At the RPBE level, Rh_6 on clean β-Mo₂N(001) (unreacted with the surface) (remark: the same calculation in r2SCAN+rVV10 missed its lab check; the flat form isn't level) shows an energy of the heaped or upright form less the flat-lying form of -0.08 eV.

At the r²SCAN+rVV10 level, Ag_6 cluster on the clean W-terminated WC(0001) surface (unreacted with the surface) (remark: this method missed its lab check; a larger cell may hold a lower, longer shape) shows an energy of the heaped or upright form less the flat-lying form of 0.54 eV.